First-principles data

We ran rev-vdW-DF2 on an ordered monolayer of the amine C4H11N (R-NH2 → RNH2*, R = butyl) on (110) face of bare copper (grafting density 5.58 molecules/nm², 1 per simulation cell) (remark: not checked against measurements) and found that its work function of the uncoated surface is 4.73 eV.
We ran rev-vdW-DF2 on an ordered monolayer of the phosphonic acid C10H6F17O3P (R-PO(OH)2 → RPO3H* + ½ H2, R = 1H,1H,2H,2H-perfluorodecyl) on bare Al(111) (2.42 molecules per nm², 1 per cell) (remark: not checked against measurements) and found that its work function of the uncoated surface is 4.26 eV.